First-principles data

## bare Ru(0001), reaction Ti(NMe2)4 → C8H23N4Ti* + H* (by C-H scission; Ti(NMe2)4 = tetrakis(dimethylamido)titanium) at a full inhibitor layer of acetic acid (bound by AcOH → C2H3O2* + ½ H2; 7.6 per nm²), 1.57 nm² cell
r2SCAN+rVV10 results
remark: not checked against measurements; from a constrained structure, not a true saddle; the inhibitors move aside, over an unknown barrier
transition-state energy (relative to the separated reactants): 3.35 eV
activation barrier (from the adsorbed state): 3.91 eV
shift of the transition-state energy by the inhibitor (inhibited less uninhibited surface, each at its best site): 6.70 eV

## orthorhombic Hf0.5Zr0.5O2(100) on amorphous SiO2, O atom (bonded to 2 Hf at 2.10 to 2.33 Å and 2 Zr at 2.11 to 2.23 Å; 2.1 Å from the defect's centre; 3.0 Å into the orthorhombic Hf0.5Zr0.5O2 from the interface) at interstitial H (charge -1; 3.4 Å into the orthorhombic Hf0.5Zr0.5O2 from the interface) in a stack
PBEsol ΔSCF on HSE06 geometries results
remark: atoms' shifts narrowly missed their lab check; one small model of the interface; the alloy is an ordered stand-in
core-level O 1s binding-energy shift (relative to the same atom without the defect): -0.19 eV
initial-state part of the O 1s shift (relative to the same atom without the defect): -0.18 eV
final-state (screening) part of the O 1s shift (relative to the same atom without the defect): -0.01 eV

## SiBr4 adsorbed on OH-terminated amorphous HfO2 (6.7 OH nm⁻²), undissociated, 0.84 molecules/nm²
ωB97M-V//r2SCAN+rVV10 results
remark: not checked against measurements; one small patch, and a learned potential made the glass; at best metastable, as a reacted form is lower in r2SCAN+rVV10
adsorption energy (negative if bound): -1.65 eV

## Te-site vacancy in a freestanding trigonal-prismatic (2H) MoTe2 monolayer
r2SCAN+rVV10 results
most stable charge with Fermi level in mid gap: 0.00 e

## fluorinated β-Ga2O3(010), with 11.6 F per nm², top Ga atom (originally bonded to 3 F and 2 O) carrying 2 hfac (the surface has 2 F fewer), 1.37 nm² cell
r2SCAN+rVV10 results
remark: a state may be metastable; the surface is metastable, as it has a lower form
Bader charge of the Ga atom: 2.09 e
total Bader charge of the ligands: -1.36 e
outward displacement of the Ga atom: 0.11 Å
length of the Ga atom's shortest bond to the surface: 1.84 Å
number of the Ga atom's remaining bonds to the surface: 3

## single Sr atom on freestanding pristine monolayer 1T-PtSe2, where the atom settles on the sheet
r2SCAN+rVV10 results
Bader charge of Sr: 1.50 e
Hirshfeld moment of Sr: 0.00 μB
net spin moment: 0 μB
shortest Sr-Se distance: 2.87 Å
shortest Sr-Pt distance: 3.05 Å

## gas-phase dissociative ionization e⁻ + PH2(SMe) → PH(SMe)⁺ + H + 2 e⁻
ωB97M-V//ωB97X-D3(BJ) results
remark: not checked against measurements
thermochemical threshold energy at 0 K: 10.71 eV

## amorphous SiO2 with 4.1 OH per nm², inhibitor layer of hexafluoroacetylacetone (enol) (bound by Hhfac + OH* → C5HO2F6* + H2O), 1.45 nm² cell
r2SCAN+rVV10 results
remark: this method missed its lab check on layers' densities and losses; one patch of a glass that a learned potential made; the slab has a lower form; this layer may not form
reaction energy per added molecule (from 0 to 0.7 per nm²): 0.00 eV
reaction energy per added molecule (from 0.7 to 1.4 per nm²): 0.34 eV
reaction energy per added molecule (from 1.4 to 2.1 per nm²): 0.12 eV

## the first transition state in the aqueous cleavage of the Si-C bond of Si(OH)3-CH2SiH3 (a cluster model of SiC or SiCO) by F⁻, 6 further explicit waters, etchant at 1 mol/L, associative path; at this point: Si-F forms
ωB97M-V/SMD//B3LYP-D4 results
Si-C Wiberg bond order (bond to the leaving group): 0.77
intrinsic atomic orbital charge on the central Si: 1.80 e
intrinsic atomic orbital charge on the leaving C: -1.12 e
Si-F Wiberg bond order (forming bond): 0.21

## adsorbate-free Cu (111) facet, reacted SF6 (split into F3S (with no bond to the surface) and 3 × F (on Cu)), surface coverage 1.14 nm⁻²
r2SCAN on r2SCAN+rVV10 geometries results
remark: other products may be lower
work function with the adsorbate: 4.77 eV

## polar orthorhombic (Pca21) HfO2 with uncompensated vacancies on 3.12% of the O sites, stress-free, Hf32O62 cell, uniform polarization reversal with oxygen crossing the cation planes, through Pbcm
r2SCAN+rVV10 results
remark: this method missed its lab check; real films switch at far lower fields
intrinsic coercive field from the path's steepest slope (forward): 16.1 MV/cm
intrinsic coercive field from the path's steepest slope (backward): 16.1 MV/cm

## aqueous-phase Sn–O bond scission via O-attack of NH2OH on the SnO2 model cluster Sn(OH)3-OSn(OH)3, 3 additional explicit waters, etchant concentration 1 mol/L, via initial coordination of the entering group to the metal
PBE0-D3(BJ)/SMD//B3LYP-D4 results
remark: this method missed its lab check; the metal has fewer neighbors than in many solids, so may react far more easily than its film; the metal may hold too few waters; ωB97M-V's barriers on metals are below measured ones; forms with a further bridge, which can be much lower, were left out
Gibbs energy barrier at 25 °C (largest rise from the reactants or any minimum reached first): 45.3 kJ/mol
log10 of the Eyring rate per bond in s⁻¹ (25 °C, 1 mol/L of etchant): 4.9

## thermal ALD of TiAl on Al-terminated γ-TiAl(110) from TiCl4, then Al(CH3)3, then H2, doses: 10 Pa for 2 s then 100 Pa for 10 s then 100 Pa for 10 s, with 5 s purges
a mean-field microkinetic model on RPBE//rev-vdW-DF2 (worse than guessing on published processes) results
remark: this model missed its lab check; saturation is unsure, as dense layers rebuild the surface; no growth of TiAl, with solid TiC favoured; that may be false, as this functional puts deposition too far uphill; not yet steady
net Al growth per cycle (100 °C): -0.10 atoms/nm²
net Ti growth per cycle (100 °C): -0.10 atoms/nm²

## Pbcn ZrO2 (100) slab in vacuum (6 cation layers), 5.0 × 5.6 × 5.2 Å cell setting, +3% equibiaxial strain, adsorbate-free
HSE06 on r2SCAN+rVV10 geometries results
remark: not checked against measurements
energy of the equally strained crystal that it was cut from relative to the bulk monoclinic (P21/c) phase without strain: 113.7 meV per cation

## PF3 on P/Ir(111) at an P precoverage of 5.0 atoms/nm², in-plane cell area 1.61 nm²
RPBE//rev-vdW-DF2 results
remark: the same calculation in rev-vdW-DF2 missed its lab check on clean surfaces; the surface itself rearranges; the layer rearranges into a higher form than its reference, and a lower one may exist
adsorption energy (negative if bound): -0.59 eV

## HF attack on a Ge(OH)2F-OSiH3 cluster representing oxidized SiGe with Ge–O bond rupture in aqueous medium, explicit solvation by 3 further H2O, 1 mol dm⁻³ etchant, by an associative mechanism
r2SCAN-D4/SMD//B3LYP-D4 results
remark: this method missed its lab check; the change with temperature is unreliable
log10 of the Eyring rate per bond in s⁻¹ (80 °C, 1 mol/L of etchant): 7.8